formula, space group, functional, remark, maximum atomic magnetic moment μ_max [Bohr magnetons], μ_0M [T], E(lowest non-FM order) − E(FM) [meV per magnetic atom]
Ca7Fe2O10, No. 139, r²SCAN+U, -, 3.68, 0.00, -315
FeThI5Br, No. 9, r²SCAN+U, the magnetic order is undecided, 3.65, 0.14, 0.0
Li3Fe2O5, No. 2, r²SCAN+U, -, 3.92, 0.00, -54
Rb2CrF6, No. 164, r²SCAN+U, the magnetic order is undecided, 1.63, 0.17, 0.0